{"compound": "Mg2Hf2Ti", "space_group": "I4/mmm", "system": "(110) surface, 8.5 Å film", "method": "LDA", "work function [eV]": 3.28}
{"compound": "W4Rh5Zn", "space_group": "P4/mmm", "system": "(101) surface, 8.2 Å film", "method": "r²SCAN", "work function [eV]": 4.28}
{"compound": "tetragonal AlIn2Zr3", "space_group": "P4/mmm", "system": "(110)-oriented surface, 6.5 Å slab", "method": "r²SCAN", "work function [eV]": 3.86}
{"compound": "orthorhombic Ba2CuO3", "space_group": "Immm", "system": "(100)-oriented surface, 7.5 Å slab", "method": "PBEsol", "work function [eV]": 1.88}
{"compound": "NiPt", "system": "(001)-oriented film, about 8 Å thick, with ruthenium in place of the outermost nickel", "method": "GAM", "remark": "doubtful", "work function [eV]": 5.02}
{"compound": "HfN", "space_group": "P63/mmc", "system": "(10-10) surface, 10.8 Å film", "method": "r²SCAN", "work function [eV]": 3.95, "lab value": "HfN (Fm-3m): work function = 3.7 eV"}
{"compound": "monoclinic Al2Cu4Sr3", "space_group": "C2/m", "system": "(110)-oriented surface, 16.0 Å slab", "method": "HISS", "work function [eV]": 2.92}
{"compound": "tetragonal N5Ti2V2Zr", "space_group": "I4/mmm", "system": "(110)-oriented surface, 4.2 Å slab", "method": "HSE06", "remark": "doubtful", "work function [eV]": 2.49}
{"compound": "hexagonal In6LaY2", "space_group": "P6/mmm", "system": "(10-10)-oriented surface, 14.7 Å slab", "method": "PBEsol", "work function [eV]": 4.13}
{"compound": "hexagonal Ga5Sr", "space_group": "P6/mmm", "system": "(11-20)-oriented surface, 6.8 Å slab", "method": "vdW-DF2", "work function [eV]": 3.73}
{"compound": "D022 TaNi3", "space_group": "I4/mmm", "system": "(100) surface, 3.6 Å film", "method": "PBEsol", "work function [eV]": 4.68}
{"compound": "tetragonal Fe5Ni3PdPt", "space_group": "P4mm", "system": "(110)-oriented surface, 5.5 Å slab", "method": "r²SCAN", "work function [eV]": 4.69}